CoMnV$_6$ (P4/mmm, tetragonal), neutral cobalt vacancy, supercell of 32 atoms
functional: r2SCAN+rVV10
near-Fermi-level density of states (DOS, window half-width ≈ 0.4 eV): 1.009 states/eV per atom

C$_3$Hf$_2$NTa$_2$ (Pmmm, orthorhombic)
functional: MS1
near-Fermi-level density of states (DOS, window half-width ≈ 0.4 eV): 0.218 states/eV per atom

Al$_5$CoTa (P4/mmm, tetragonal), neutral tantalum-on-aluminum antisite (12-fold site), supercell of 28 atoms
functional: r2SCAN+rVV10
near-Fermi-level density of states (DOS, window half-width ≈ 0.4 eV): 0.430 states/eV per atom

Si$_3$TiWZr$_3$ (P-6c2, hexagonal)
functional: HSE06
near-Fermi-level density of states (DOS, window half-width ≈ 0.4 eV): 0.461 states/eV per atom

Ga$_3$Ir$_2$Ti$_3$ (P-62m, hexagonal), neutral titanium-on-iridium antisite, supercell of 24 atoms
functional: PBEsol
near-Fermi-level density of states (DOS, window half-width ≈ 0.4 eV): 0.713 states/eV per atom

Ag$_4$LaMg$_8$ (I4/mmm, tetragonal)
functional: LDA
near-Fermi-level density of states (DOS, window half-width ≈ 0.4 eV): 0.528 states/eV per atom

CGe$_3$Si$_5$Sn$_3$ (Cm, monoclinic)
functional: MS-PBEl
near-Fermi-level density of states (DOS, window half-width ≈ 0.4 eV): 0.087 states/eV per atom

GeMn$_2$Ti (Fm-3m, cubic)
functional: r2SCAN
remark: doubtful
near-Fermi-level density of states (DOS, window half-width ≈ 0.4 eV): 0.581 states/eV per atom
spin polarization near the Fermi level: -12.90 %
highest spin moment of any atom: 3.189 μ_B

Al$_3$MoRu$_4$ (P4/mmm, tetragonal), neutral aluminum vacancy (site 1 of 3), supercell of 32 atoms
functional: LDA
near-Fermi-level density of states (DOS, window half-width ≈ 0.4 eV): 0.594 states/eV per atom

Al$_3$Co$_5$Si$_6$Zn (C2/m, monoclinic), two solute atoms near each other
functional: PBEsol
near-Fermi-level density of states (DOS, window half-width ≈ 0.4 eV): 0.262 states/eV per atom

Ti3Co5 (Pbam)
functional: SOGGA
near-Fermi-level density of states (DOS, window half-width ≈ 0.4 eV): 0.969 states/eV per atom
spin polarization near the Fermi level: -19.98 %
highest spin moment of any atom: 0.738 μ_B

AsSb$_2$Sn$_3$ (I4/mmm, tetragonal), neutral tin-on-arsenic antisite, supercell of 30 atoms
functional: PBEsol
near-Fermi-level density of states (DOS, window half-width ≈ 0.4 eV): 0.471 states/eV per atom

Al$_2$Co$_2$Ti (I4/mmm, tetragonal)
functional: PBEsol+SOC
remark: doubtful: the average over energy may be far from the value at the Fermi level itself, and can even change the other way
near-Fermi-level density of states (DOS, window half-width ≈ 0.4 eV): 0.950 states/eV per atom

Ba$_3$InO$_9$Sb$_2$ (P-3m1, trigonal), neutral antimony vacancy, supercell of 45 atoms
functional: mBEEF
near-Fermi-level density of states (DOS, window half-width ≈ 0.4 eV): 0.574 states/eV per atom

Pd$_5$Si (Cmcm, orthorhombic), silicon-site lead, substitution level 1/6
functional: mBEEF
near-Fermi-level density of states (DOS, window half-width ≈ 0.4 eV): 0.683 states/eV per atom

Mo$_3$N$_5$W$_2$ (P-6m2, hexagonal), nitrogen-site phosphorus (site 1 of 3), 20% P doping
functional: PBEsol
near-Fermi-level density of states (DOS, window half-width ≈ 0.4 eV): 0.566 states/eV per atom

NbS$_8$Ta$_5$ (Pm, monoclinic)
functional: PBEsol
near-Fermi-level density of states (DOS, window half-width ≈ 0.4 eV): 0.367 states/eV per atom
mixing enthalpy with respect to P63/m Nb$_3$S$_4$ and P63/m Ta$_3$S$_4$: -2.264 meV per atom

AuPt$_8$ (I4/mmm, tetragonal), neutral gold-on-platinum antisite (next to 2 Au and 10 Pt), supercell of 27 atoms
functional: r2SCAN
near-Fermi-level density of states (DOS, window half-width ≈ 0.4 eV): 1.350 states/eV per atom

Au$_2$Mg$_8$Pd (Immm, orthorhombic)
functional: HSE06
near-Fermi-level density of states (DOS, window half-width ≈ 0.4 eV): 0.291 states/eV per atom

AlCuMoNi (P4mm, tetragonal)
functional: PBEsol
near-Fermi-level density of states (DOS, window half-width ≈ 0.4 eV): 0.551 states/eV per atom

Ir$_4$O$_7$Se (P1, triclinic), distant pair
functional: r2SCAN-L
near-Fermi-level density of states (DOS, window half-width ≈ 0.4 eV): 0.521 states/eV per atom

GaRh$_7$ (Fm-3m, cubic), gallium-site indium, substitution level 1/4
functional: PBEsol
near-Fermi-level density of states (DOS, window half-width ≈ 0.4 eV): 1.044 states/eV per atom

Au$_3$Ge$_4$La$_2$Pd (P-4m2, tetragonal), germanium-site aluminum (site 2 of 3), substitution level 1/16
functional: HSE06
near-Fermi-level density of states (DOS, window half-width ≈ 0.4 eV): 0.350 states/eV per atom

Li$_2$MnScSe$_4$ (P2/m, monoclinic), selenium-site bismuth (next to 3 Li, 2 Mn and 1 Sc), substitution level 1/16
functional: BEEF-vdW
near-Fermi-level density of states (DOS, window half-width ≈ 0.4 eV): 0.225 states/eV per atom
spin polarization near the Fermi level: 65.65 %
total spin magnetic moment of the cell: 15.03 μ_B
highest spin moment of any atom: 3.998 μ_B

Sc4ZrCu (P4/mmm)
functional: MGGAC
near-Fermi-level density of states (DOS, window half-width ≈ 0.4 eV): 1.065 states/eV per atom

TiW2Mn (P4/nmm), Mo substituting for Mn, 25% Mo
functional: AM05
near-Fermi-level density of states (DOS, window half-width ≈ 0.4 eV): 0.657 states/eV per atom

Mg7CuO8 (P4/mmm), neutral Mg vacancy (site 3 of 4), 32-atom cell
functional: HSE12s
remark: doubtful: a missing or small moment may come from starting with too little spin, or none
near-Fermi-level density of states (DOS, window half-width ≈ 0.4 eV): 0.002 states/eV per atom

fcc Ir (Fm-3m, cubic), substitutional silver atom, 1.85% Ag doping
functional: HSE06
near-Fermi-level density of states (DOS, window half-width ≈ 0.4 eV): 0.702 states/eV per atom

AuCo$_2$Sn (Pmmm, orthorhombic), +1% biaxial strain in the (100) plane, {110} in the parent tetragonal cell
functional: r2SCAN
near-Fermi-level density of states (DOS, window half-width ≈ 0.4 eV): 0.804 states/eV per atom
spin polarization near the Fermi level: -54.34 %
highest spin moment of any atom: 1.592 μ_B

L12 AlPt$_3$, platinum-site silicon, 4.17% Si doping
functional: OFR2
near-Fermi-level density of states (DOS, window half-width ≈ 0.4 eV): 0.408 states/eV per atom

RuCo2CuAl4 (R-3m), neutral Co vacancy, 32-atom cell
functional: optB86b-vdW
near-Fermi-level density of states (DOS, window half-width ≈ 0.4 eV): 0.497 states/eV per atom

As$_3$Cd$_3$PbSb$_3$Sn$_2$ (Cm, monoclinic)
functional: LDA
near-Fermi-level density of states (DOS, window half-width ≈ 0.4 eV): 0.141 states/eV per atom
mixing enthalpy with respect to R3m CdSnAsSb and R3m CdPbAsSb: -0.658 meV per atom